DFT results

| Formula | System | Theory | Remark | Mean reaction energy between zero coverage and this coverage [eV] |
|---|---|---|---|---|
| Au(100) surface carrying 8.9 adsorbed hydrogen atoms per nm², with no termination before adsorption | reaction H(g) → H(surface), 1.34 nm² supercell | rev-vdW-DF2//r2SCAN+rVV10 | r2SCAN+rVV10 missed its lab check | -2.31 |
| mixed Cl/F-terminated Ge(100)-(2×1), made from the one-Cl-per-dimer-atom surface by replacing 0.8 Cl per nm² with F | reaction Cl(surface) + HF(g) → F(surface) + HCl(g), 1.28 nm² supercell | HSE06//r2SCAN+rVV10 | r2SCAN+rVV10 missed its lab check on metals | 0.33 |